First-principles data

With r²SCAN, we obtain for tetragonal Ba1 Ga1 Mg2 Ru1 (P4/mmm) a mean Bader charge (Ba) of 1.13 e, a mean Bader charge (Mg) of 1.21 e, a mean Bader charge (Ru) of -3.22 e and a mean Bader charge (Ga) of -0.33 e.